Calculated properties

r2SCAN gives CoPtCu₂ (P4mm, #99) an electronic density of states near the Fermi level (within about 0.4 eV) of 0.602 states/eV per atom, an electron spin polarization in an energy window around EF of -43.07 % and a maximum spin magnetic moment on a single atom of 2.033 Bohr magnetons.

MACE-MPA-0 (machine-learned potential) gives TiTaB3 (Cmcm) a Hill-averaged shear modulus GH of 229.9 GPa, a polycrystalline Young's modulus (Hill) of 553.3 GPa, an isotropic Poisson ratio (VRH) of 0.204, a speed of sound (longitudinal, polycrystalline) of 8.315 km/s, an aggregate shear-wave velocity VS of 5.073 km/s and a Debye temperature from elastic constants of 781.7 K.

PBEsol predicts that the (10-11) LaY₄ surface (R-3m, #166) (t_film = 9.2 Å) has an E_vac − EF of 3.1 eV.

PBEsol gives the (0001) YBiO₃ surface (R-3, #148) (t_film = 19.7 Å) an E_surf of 1.1 J m⁻².